## reaction Co(tmeda)Cl2* → Co(CH3N(CH2)CH2CH2N(CH3)CH3)Cl2* + H* on Si-terminated CoSi2(111) precovered with 8.1 Cl per nm², 1.49 nm² cell, tmeda: tetramethylethylenediamine
optB88-vdW//rev-vdW-DF2 results
remark: the same calculation in rev-vdW-DF2 missed its lab check on clean surfaces' barriers; the surface itself rearranges; the barrier may be far too high, as the path may not begin at the reactant's lowest pose
energy barrier for the surface reaction from the adsorbed initial state: 2.47 eV

## zirconium silicate (ZrSiO₄) in I4₁/amd, Li_Si defect
hybrid DFT (HSE06) results
distance between Li and its nearest neighbor O in the 0 charge state: 1.76 angstrom
magnitude of the Li displacement from its lattice site for defect charge 0: 1.66 angstrom
distance between Li and its nearest neighbor O in the -3 charge state: 1.80 angstrom
magnitude of the Li displacement from its lattice site for defect charge -3: 0.01 angstrom

## ditungsten carbide (W₂C) in P-31m, Cl at a vacancy trap on the W sublattice, V_W-trapped Cl, 3 W/5 C coordination, host C relaxed away from lattice sites, V_W formation counted, referenced to Cl₂(g) and pure W
r2SCAN+rVV10 on rescaled r2SCAN geometries results
remark: not checked against measurements
E_sol (no ZPE): 2.72 eV
E_sol incl. r2SCAN ZPE: 2.77 eV

## the reaction acac* + H2O2* → Hacac* + OOH* on Cu(111), Hacac: acetylacetone (enol), acac: acetylacetonate
harmonic transition-state theory on rev-vdW-DF2 results
remark: this method missed its lab check on barriers
300 °C reverse rate constant per site at unit coverages, log10(k/s⁻¹): 11.8

## interstitial H near the interface of amorphous SiO2 on β-Ga2O3(010), 3.4 Å into the amorphous SiO2 from interface 1, bonded to 1 O at charge +1, bonded to 1 Si at charge -1, Fermi level at the VBM of β-Ga2O3, against H2 molecules
HISS results
remark: one site in one model; not checked against measurements
formation energy (q = 0): 2.26 eV

## gaseous TiCl3(Me-amd), name: trichloro(N,N'-dimethylacetamidinato)titanium
G0W0@ωB97X-D3(BJ)//ωB97X-D3(BJ) results
remark: not checked against measurements
binding energy of occupied level 19, counted from the highest, with levels of like energy grouped: 24.0 eV
binding energy of occupied level 20, counted from the highest, with levels of like energy grouped: 24.0 eV
binding energy of occupied level 21, counted from the highest, with levels of like energy grouped: 24.2 eV
binding energy of occupied level 22, counted from the highest, with levels of like energy grouped: 24.3 eV
binding energy of occupied level 23, counted from the highest, with levels of like energy grouped: 27.5 eV
binding energy of occupied level 24, counted from the highest, with levels of like energy grouped: 30.3 eV

## cadmium telluride (CdTe), Teᵢ defect, N↑ − N↓ equivalent to 1 μB at q = +1 and 0 μB at q = 0
DFT (r2SCAN) results
configuration-coordinate difference ΔQ between the q = +1 and q = 0 equilibrium geometries: 9.21 amu^½ Å
maximum ionic displacement between the +1 and 0 charge states: 0.35 angstrom

## excess Al atom in non-crystalline HfAl₂O₅, midgap Fermi level
DD-PBE0 on r2SCAN geometries results
remark: not checked against measurements; a learned potential made the glass
charge state with the lowest formation energy: 3 e

## aluminum nitride (AlN), Fe_Al defect, charge +1, spin 2, about C3v symmetry, nucleus: N with 3 Al at 1.90 to 1.94 Å and 1 Fe at 1.91 Å, 1.91 Å from the atom with the most spin, mean of 3 alike
hybrid DFT (HSE06) results
isotropic ¹⁴N hfcc: 4.53 MHz
¹⁴N dipolar HFCC A_dip (A∥ = A_iso + 2A_dip): 1.28 MHz
¹⁴N nuclear quadrupole coupling constant: 0.98 MHz
asymmetry parameter η: 0.34
spin-up minus spin-down electron count in the atom's Voronoi cell: 0.139 electrons
N_s↑ − N_s↓ in the atom's PAW sphere: 0.007 electrons

## amorphous In-Ga-Zn-O (In:Ga:Zn = 2:1:2), In atom (bonded to 6 O at 2.10 to 2.56 Å), defect-free, melt-quenched sample 6
DFT (r2SCAN) results
remark: such values missed their lab check, which had only other elements; a learned potential made the glass
C_Q(¹¹⁵In): 225 MHz
electric field gradient asymmetry parameter: 0.30

## H₂* dissociation to 2 H* on C₂H₅/Ru(0001) at a coverage of 5.9 C₂H₅/nm², simulation cell of 1.02 nm² in the surface plane
rev-vdW-DF2 results
remark: this method missed its lab check on clean surfaces' barriers; any barrier to entering the layer is left out; no saddle, as the path falls straight to the products; the top lies below the separated reactants or products
peak energy of the proposed reaction pathway with respect to the gaseous reactant: -0.11 eV

## an extra K atom in amorphous TeO2, charge +1, mean over cells
RPA on r2SCAN's orbitals results
remark: not checked against measurements; a learned potential made the glass; a lower path may be missing; from 1 of 2 cells
barrier change versus r2SCAN for 10 Å migration from the most stable site: 0.01 eV